DFT results

AlTaO4 (Cmc21), -0.75% biaxial strain in the (001) plane by PBEsol (remark: doubtful) → hole eff. mass (directional harmonic avg.) 1.283 m₀
SnSi4C5 (Imm2) by PBE → hole eff. mass (directional harmonic avg.) 0.599 m₀
cubic ordered Sn0.75Si0.25C (P-43m) by RPBE → hole eff. mass (directional harmonic avg.) 0.507 m₀
Na3GaF6 (Fm-3m) by r²SCAN (remark: doubtful) → hole eff. mass (directional harmonic avg.) 3.244 m₀